| Crystal | Space group | Method | Remark | Mean electron mass [m_e] |
|---|---|---|---|---|
| InAl5As6 | #21 | GGA-PBEsol | doubtful | 0.32 |
| Sr2TiPtO6 | #87 | r²SCAN | doubtful | 0.39 |
| Rb2ZnCl4 | #139 | DFT-LDA | - | 0.50 |
| Al2S2Te | #109 | AK13 | doubtful | 0.68 |